Simulation summary

r²SCAN+rVV10 on rescaled rev-vdW-DF2 geometries run on F out-diffusion at the Co/Si-terminated CoSi(100) surface, most weakly bound atom of a 5.1 atoms/nm² F adlayer (4 per cell), the rest remaining adsorbed, from its most stable site at a depth of 2.15–4.3 Å to its most stable subsurface site within 2.15 Å of the surface (remark: not checked against measurements; the slab may have a lower magnetic state; metastable, as a structure with a displaced host atom lies lower; the saddle leads to a state with a displaced host atom; not the effective barrier, as the route passes a lower minimum that would trap the atom) finished: transition-state energy relative to the initial state, excluding zero-point energy = 0.74 eV